crystal & space group & system & method & remark & result \\
\hline
Ge3Si5C8 & P3m1 & - & r²SCAN+rVV10 & - & volume 11.7 Å³ per atom \\
alpha-cristobalite GeO2 & P41212 & -2.4% uniaxial strain along [110], other dimensions held & DFT-r2SCAN & - & hole mass (harmonic mean over directions) 2.590 m_e; energy relative to the unstrained cell 1.006 meV/atom; uniaxial stress, positive in tension -0.910 GPa \\
CaAgAs & P-6m2 & - & DFT-r2SCAN & - & density 5.353 g/cm³; mean distance to the nearest neighbour 2.784 Å; lattice constant a 4.399 Å; lattice constant c 4.125 Å; shortest distance from Ag to another atom 2.540 Å \\
VTa2TiN4 & P3m1, #156 & using the VRu2TiN4 cell parameters & TM & - & calculated band gap 0.00 eV \\
GaAsO3 & R3m, #160 & - & mTASK & - & electron effective mass 0.36 electron masses \\
DyFe3B2 & P6/mmm, #191 & - & DFT-r2SCAN & doubtful: a reported test of magnetic order or of stability may not show what is said of it & magnetic moment 1.67 μB per atom \\
cobalt mononitride (CoN) & F-43m, #216 & (110) plane strained biaxially by -1% & BLYP & - & density of states within about 0.2 eV of the Fermi level 0.776 states/eV per atom; mean Fermi velocity 4.691 10⁵ m/s; energy relative to the unstrained cell 1.555 meV/atom; mean in-plane stress, positive in tension -2.538 GPa \\
C14H24Ge2 & C2/m & at 1 GPa & HSE06+D3 & - & lattice constant a 13.71 Å; lattice constant b 10.35 Å; lattice constant c 5.472 Å; density 1.514 g/cm³; mean distance to the nearest neighbour 1.134 Å; shortest distance from H to its first shell of neighbours 1.081 Å \\
Eu2MnH6 & P-3m1, #164 & using the Eu2MgH6 cell parameters & LDA+U & - & calculated band gap 0.00 eV \\
Al3PAs2 & P-3m1 & - & DFT-PBEsol & - & lowest optical phonon at the zone centre (negative if imaginary) 97.42 cm⁻¹ \\
LaYbSe2S & Cmc21, #36 & +2.25% strain applied along the [010] axis & DFT-HSE06 & 4f levels left out & calculated smallest direct gap 1.741 eV; energy relative to the unstrained cell 2.510 meV/atom; uniaxial stress, positive in tension 1.447 GPa \\
cesium bifluoride (CsHF2) & P63/mmc, #194 & - & Hartree-Fock & - & bulk modulus 14 GPa \\
NaGdO2 & R-3m & - & DFT-HSE06 & - & magnetic moment 1.75 μB per atom \\
GePbC2 & P3m1, #156 & at a pressure of 4 GPa & rev-vdW-DF2 & - & density of states within about 0.4 eV of the Fermi level 0.126 states/eV per atom \\
Ag2GeS2Te & Cmc21, #36 & - & DFT-HSE06 & - & formation energy -0.24 eV per atom \\
Zr2S3Se & Fmm2 & at 8 GPa & rVV10 & - & density of states within about 0.2 eV of the Fermi level 0.448 states/eV per atom \\
C6Br8O4 & P-1, #2 & at a pressure of 3 GPa & DFT (LDA) & - & volume 16.3 Å³ per atom \\
Cd3Hg2Se5 & Imm2, #44 & - & DFT-HSE06 & - & calculated smallest direct gap 0.766 eV \\
NaZn2AlSe4 & Aem2, #39 & - & DFT (LDA) & doubtful: it includes the strain energy of another functional's geometry & energy relative to the I-42m order 16.33 meV/atom \\
Cd3STe2 & Imm2, #44 & - & PET-OMat-S (machine-learned potential) & - & volume 32.6 Å³ per atom \\
LaAg3Al2 & P6/mmm, #191 & - & vdW-DF-cx & - & formation energy -0.27 eV per atom \\
MnNbZn4 & F-43m, #216 & - & DFT-HSE06 & - & magnetic moment 0.10 μB per atom \\
Ba2RhPdSn4 & Amm2, #38 & +3% biaxial strain in (100), no Poisson relaxation & DFT-r2SCAN & - & mean distance to the nearest neighbour 2.979 Å; shortest distance from Pd to its first shell of neighbours 2.813 Å; longest distance from Pd to its first shell of neighbours 2.821 Å \\
Zr4C2PO & R-3m, #166 & - & SG4 & - & volume 13.7 Å³ per atom \\